Computed values

α-cristobalite SiO2(101) with 4.9 single silanols per nm², reaction O-H* + In(acac)3 → O-In(acac)2* + Hacac (first ligand exchange), 1.63 nm² cell
functional: HSE06-D3(BJ)//r2SCAN+rVV10
remark: not checked against measurements
energy of adsorption of the unreacted species (exothermic taken as negative): -1.58 eV
E(separated products) − E(separated reactants): -0.68 eV
energy of the separated products relative to the separated reactants for the best site identified: -0.94 eV
ΔE (separated reactants → adsorbed products, before desorption): -1.50 eV
energy of desorption of the volatile reaction product: 0.82 eV

bare 2×1-reconstructed diamond(100) with symmetric dimers, etch step NF3(g) → F (on 1 C) + NF2 (near the surface, with no covalent bond to it) (NF3 breaking its N-F bond), simulation cell of 1.01 nm²
functional: RPBE//r2SCAN+rVV10
remark: not checked against measurements; its electronic state is in doubt; r2SCAN+rVV10's magnetism here may be an artefact
adsorption energy of the pre-reaction complex (negative if exothermic): 0.10 eV

chlorinated monoclinic HfO2(-111), with 9.2 Cl per nm², ligand transfer Cl* + CF3COOH → CF3COO* + HCl, which hands CF3COO to a top Hf atom (originally bonded to 4 O and 3 Cl), 1.31 nm² cell
functional: ωB97M-V//r2SCAN+rVV10
remark: not checked against measurements; includes the strain of a crowded layer
adsorption energy of the unreacted molecule (negative = exothermic): -0.54 eV
ΔE (separated reactants → separated products, most stable surface structure found): -0.52 eV

H-terminated Si(100)-(2×1) with one H per dimer atom, reaction Si-H* + CoCp(CO)2 → Si-Co(CO)2* + CpH (ligand exchange on a hydrogen-ended surface), A = 1.18 nm² per surface cell
functional: HSE06-D3(BJ)//r2SCAN+rVV10
remark: not checked against measurements
precursor-state adsorption energy before reaction (negative = bound): -0.50 eV
energy of reaction between isolated reactants and isolated products: 0.44 eV
reaction energy ΔE, separated reactants → adsorbed products (before desorption): -0.62 eV
desorption energy of the volatile product: 1.06 eV